Ag1 Ca2 Sn1 (space group P4/mmm) / r2SCAN meta-GGA / unscreened plasma energy of free electrons 3.87 eV / least unscreened plasma energy over polarisations 2.79 eV / lowest plasmon 11.00 eV / plasmonic quality −ε1/ε2 at 633 nm 0.47 / sunlight absorbed by an opaque piece 40 % / daylight through a 10 nm film 39 %
Co6 P4 Ti1 (space group P-6m2) / r2SCAN meta-GGA / unscreened plasma energy of free electrons 1.63 eV / least unscreened plasma energy over polarisations 1.45 eV / lowest plasmon 21.86 eV / sunlight absorbed by an opaque piece 47 % / daylight through a 10 nm film 18 % / width of hyperbolic range 0.00 eV
Au2 Pb2 Rb1 (space group C2/m) / r2SCAN meta-GGA / unscreened plasma energy of free electrons 3.67 eV / least unscreened plasma energy over polarisations 2.03 eV / lowest plasmon 9.31 eV / sunlight absorbed by an opaque piece 50 % / daylight through a 10 nm film 29 % / width of hyperbolic range 0.00 eV
Ca1 Ga2 Y1 (space group P4/mmm) / r2SCAN meta-GGA / unscreened plasma energy of free electrons 5.00 eV / least unscreened plasma energy over polarisations 4.81 eV / lowest plasmon 11.59 eV / sunlight absorbed by an opaque piece 40 % / daylight through a 10 nm film 16 % / width of hyperbolic range 0.00 eV
Au6 Ba1 Ca2 (space group Immm) / r2SCAN meta-GGA / unscreened plasma energy of free electrons 4.01 eV / least unscreened plasma energy over polarisations 3.80 eV / lowest plasmon 8.64 eV / sunlight absorbed by an opaque piece 48 % / daylight through a 10 nm film 33 % / width of hyperbolic range 0.00 eV
Ge1 La4 P1 Se2 (space group P2/m) / r²SCAN+rVV10 / unscreened plasma energy of free electrons 3.23 eV / lowest plasmon 0.90 eV / width of clear window above plasmon 0.00 eV / sunlight absorbed by an opaque piece 67 % / daylight through a 10 nm film 56 % / width of hyperbolic range 0.00 eV
Fe2 Ge1 Si1 Y1 (space group I4mm) / r2SCAN meta-GGA / unscreened plasma energy of free electrons 3.85 eV / least unscreened plasma energy over polarisations 3.51 eV / lowest plasmon 16.46 eV / plasmonic quality −ε1/ε2 at 633 nm 0.01 / sunlight absorbed by an opaque piece 48 % / daylight through a 10 nm film 32 %
Ca2 Ge4 Ir1 Rh3 (space group P-4m2) / r2SCAN meta-GGA / unscreened plasma energy of free electrons 4.17 eV / least unscreened plasma energy over polarisations 3.67 eV / lowest plasmon 14.76 eV / sunlight absorbed by an opaque piece 48 % / daylight through a 10 nm film 32 % / width of hyperbolic range 0.00 eV
Ga5 Rh6 Y1 (space group Cmmm) / r2SCAN meta-GGA / unscreened plasma energy of free electrons 3.71 eV / least unscreened plasma energy over polarisations 3.47 eV / lowest plasmon 18.19 eV / sunlight absorbed by an opaque piece 49 % / daylight through a 10 nm film 26 % / width of hyperbolic range 0.00 eV
La3Ru2B2N3 (space group I4/mmm) / r2SCAN meta-GGA / unscreened plasma energy of free electrons 4.16 eV / least unscreened plasma energy over polarisations 1.17 eV / lowest plasmon 11.31 eV / sunlight absorbed by an opaque piece 47 % / daylight through a 10 nm film 40 % / width of hyperbolic range 0.56 eV
Cu2 Ga2 Sc1 Y1 (space group P-3m1) / r2SCAN meta-GGA / unscreened plasma energy of free electrons 4.05 eV / least unscreened plasma energy over polarisations 3.88 eV / lowest plasmon 13.76 eV / plasmonic quality −ε1/ε2 at 633 nm 0.50 / sunlight absorbed by an opaque piece 44 % / daylight through a 10 nm film 40 %
Er1 Pt2 Sn1 (space group P6<sub>3</sub>/mmc) / r2SCAN meta-GGA / unscreened plasma energy of free electrons 4.85 eV / least unscreened plasma energy over polarisations 3.21 eV / lowest plasmon 13.71 eV / plasmonic quality −ε1/ε2 at 633 nm 0.33 / sunlight absorbed by an opaque piece 43 % / daylight through a 10 nm film 43 %
La3RhAl (space group C2/m) / r2SCAN meta-GGA / unscreened plasma energy of free electrons 2.49 eV / least unscreened plasma energy over polarisations 2.26 eV / lowest plasmon 10.94 eV / plasmonic quality −ε1/ε2 at 633 nm 0.16 / sunlight absorbed by an opaque piece 40 % / daylight through a 10 nm film 23 %
Nb2 Pd9 Zr1 (space group I4/mmm) / r2SCAN meta-GGA / unscreened plasma energy of free electrons 4.09 eV / least unscreened plasma energy over polarisations 2.73 eV / lowest plasmon 9.57 eV / sunlight absorbed by an opaque piece 45 % / daylight through a 10 nm film 14 % / width of hyperbolic range 0.00 eV
Sc2CuIn (space group Fm-3m) / r2SCAN meta-GGA / unscreened plasma energy of free electrons 3.17 eV / lowest plasmon 12.72 eV / sunlight absorbed by an opaque piece 50 % / daylight through a 10 nm film 33 % / mean interband ε2 from 800 to 2500 nm 24
shandite-type Rh<sub>3</sub>Tl<sub>2</sub>S<sub>2</sub> / r2SCAN meta-GGA / unscreened plasma energy of free electrons 2.96 eV / least unscreened plasma energy over polarisations 2.87 eV / lowest plasmon 13.77 eV / plasmonic quality −ε1/ε2 at 633 nm 0.22 / sunlight absorbed by an opaque piece 49 % / daylight through a 10 nm film 36 %